Calculated properties

Crystal & System & Theory & Remark & Result \\
\hline
Si-terminated fluorite CoSi2(111) / C11b MoSi2(110) junction & listed bottom to top, 4:3 surface-cell match, strain ≤ 2.2%, close-packed rows parallel & r²SCAN & an idealized interface; a lower structure may exist & net Bader charge per area of the lower CoSi2 -1.6 e/nm²; net Bader charge per area of the upper MoSi2 1.6 e/nm² \\
Si-terminated fluorite CoSi2(111) / one sheet of h-BN / Si-terminated fluorite CoSi2(111) junction & listed from the bottom up, matched at 4:9:4 surface cells, close-packed rows parallel, the two leads twinned, taking the sheet's zigzag rows & r2SCAN+rVV10 & an idealized interface & net Bader charge per area of the lower CoSi2 0.0 e/nm²; net Bader charge per area of the h-BN -0.1 e/nm²; net Bader charge per area of the upper CoSi2 0.0 e/nm² \\